We ran LDA on the (110) surface of In2GaAlSe6 (C2/c) (8.7 Å film) and found that its electron affinity is 4.76 eV.

When W_V (site 2 of 2) in trigonal ordered Ta1.5Nb0.5VC3 (P3m1) (1-in-8 replacement) is calculated with mBEEF (remark: doubtful: it includes the strain energy of another functional's geometry), the substitution energy is 1.31 eV.

We ran r2SCAN+D3(BJ)-ATM on the (101) surface of Cu2ZnI4 (I-42m) (5.3 Å film) and found that its electron affinity is 2.58 eV.

When Ru_Co in hexagonal Ir3Co (P-6m2) (1-in-9 replacement) is calculated with LDA, the density of states within about 0.4 eV of the Fermi level is 1.247 states/eV per atom, the spin polarisation near the Fermi level is -0.48 %, the net spin moment of the cell is 12.86 μB and the largest spin moment on one atom is 1.536 μB.

In experiments on KIO3 (P1), the optical gap is 4.02 eV (single crystal, 298 K, optical absorption edge). When KIO3 (Pmn21) is calculated with GW (G0W0 from HSE06), the calculated band gap is 4.54 eV.

We ran optPBE-vdW on a (0001) slab of rhombohedral Sc2Te3 (R-3c) (d_slab = 9.9 Å) and found that its ionization energy is 5.61 eV.

We ran r²SCAN on the (110) surface of AuAg5 (P4/mmm) (4.1 Å film) (remark: doubtful) and found that its work function is 4.53 eV.

When neutral V_Ge (site 5 of 5) in tetragonal ordered Sn0.1Ge0.9 (I-4m2) (30 atoms per supercell) is calculated with r²SCAN, the mean outward shift of the defect site's first shell of neighbours is -0.305 Å and the largest shift of a host atom is 0.484 Å.

When monoclinic ordered ZnSe0.2Te0.8 (Cm) is calculated with r²SCAN, the shortest distance between two atoms is 2.469 Å.

We ran PBEsol on trigonal Al2B2P3As (P3m1) (remark: without LO-TO splitting) and found that its highest zone-center phonon frequency is 711 cm-1.

We ran HSE06 on a (010) slab of monoclinic CsVCl6 (C2/m) (d_slab = 17.2 Å) and found that its electron affinity is 6.04 eV.

We ran HSE06 on triclinic W4Ru6NiPt (P1) and found that its calculated band gap is 0.00 eV.

We ran TM on rhombohedral BaIrRh2In4 (R-3m) and found that its density of states within about 0.2 eV of the Fermi level is 0.530 states/eV per atom.

We ran PBEsol on tetragonal GdPt2Si2 (P4/nmm) and found that its net magnetic moment is 1.41 μB/atom.

We ran HSE06+D3(BJ) on Bi substituting for S (site 2 of 3) in MoVS3Se (Pmm2) (1 in 12) (remark: doubtful: this method may have relaxed the cell to another structure than the given one) and found that its substitution energy is 1.82 eV.

We ran r²SCAN on the (100) surface of CePtSi (I41md) (10.2 Å film) and found that its density of states within about 0.2 eV of the Fermi level is 2.003 states/eV per atom.

When SnTe2 (P42/nmc) is calculated with HSE06+D3(BJ), the calculated band gap is 0.37 eV.

We ran rVV10 on Se_S (site 1 of 2) in trigonal Zr3S2Te4 (P3m1) (dopant: Se, 25%) and found that its density of states within about 0.4 eV of the Fermi level is 0.326 states/eV per atom.

When half-Heusler TbPtSb is calculated with PBEsol, the lattice constant a is 6.539 Å, the density is 11.30 g/cm³, the mean distance to the nearest neighbour is 2.831 Å and the shortest distance between two atoms is 2.831 Å.

We ran SevenNet-l3i5 (machine-learned potential) on MgZn2SSe2 (Cm) and found that its shear modulus (Hill average) is 19.80 GPa, its Young's modulus (Hill average) is 53.16 GPa, its Poisson's ratio (Hill average) is 0.343, its longitudinal speed of sound in a polycrystal is 4.511 km/s, its transverse speed of sound in a polycrystal is 2.207 km/s and its elastic Debye temperature is 257.7 K.

We ran SevenNet-0 (machine-learned potential) on monoclinic ordered Fe2Se0.5S2.5 (C2) (remark: doubtful: it relaxed to a cell whose proportions differ from the given one's by over 8%) and found that its transverse speed of sound in a polycrystal is 2.792 km/s and its elastic Debye temperature is 381.5 K.

We ran rev-vdW-DF2 on Pb substituting for Co in VCo3 (Pm-3m) (1 in 24) and found that its density of states within about 0.4 eV of the Fermi level is 0.990 states/eV per atom.

When a (111) slab of cubic Ca8Rh (Fm-3m) (d_slab = 12.7 Å) is calculated with PET-OMat-S (machine-learned potential), the surface energy is 0.29 J/m2.

When trigonal LiRhSe2 (P-3m1) is calculated with PBEsol, the median energy of the optical transitions is 1.753 eV.

We ran vdW-DF3-opt1 on a (11-20) slab of rhombohedral ordered In0.75Al0.25N (R-3m) (d_slab = 8.0 Å) (remark: doubtful: it includes the strain energy of another functional's geometry) and found that its surface energy is 1.79 J/m2.

When Ga_Zn in tetragonal ZnTa2N4 (I4_1/amd) (1-in-4 replacement) is calculated with HSE06 (remark: doubtful: it includes the strain energy of another functional's geometry), the substitution energy is -0.42 eV.

When Na_Sn in rhombohedral Au5Sn (R32) (1-in-4 replacement) is calculated with optB88-vdW (remark: doubtful), the density of states within about 0.4 eV of the Fermi level is 0.324 states/eV per atom.

We ran PBEsol on a (111) slab of cubic Cs2HfBr6 (d_slab = 18.7 Å) and found that its ionization energy is 6.22 eV.

When neutral V_Si in tetragonal SrZn2AlSi (I4mm) (25-atom host supercell, chemical potentials taken from the elemental phases) is calculated with PBEsol, the formation energy is 1.89 eV.

We ran TM on the (001) surface of NbPtGe (Pnma) (3.7 Å film) (remark: doubtful: it includes the strain energy of another functional's geometry) and found that its surface energy is 2.06 J/m2.

We ran vdW-DF-cx on neutral Ni_Pt in tetragonal PtNi5Al6 (P4/mmm) (48 atoms per supercell) and found that its density of states within about 0.4 eV of the Fermi level is 0.416 states/eV per atom.

We ran HISS on a (100) slab of tetragonal LaRhNiGa2 (P4/nmm) (d_slab = 6.4 Å) (remark: doubtful: it includes the strain energy of another functional's geometry) and found that its surface energy is 1.44 J/m2.